Q: What does PBE0 give for interstitial H next to interstitial H in HfO2 (Pca21)?
A: The pair binding energy (positive if bound) for (Hᵢ–Hᵢ)²⁺ formed from Hᵢ¹⁺ + Hᵢ¹⁺ is -0.10 eV, the pair binding energy (positive if bound) for (Hᵢ–Hᵢ)⁰ formed from Hᵢ¹⁻ + Hᵢ¹⁺ is 0.35 eV and the pair binding energy (positive if bound) for (Hᵢ–Hᵢ)²⁻ formed from Hᵢ¹⁻ + Hᵢ¹⁻ is 0.31 eV.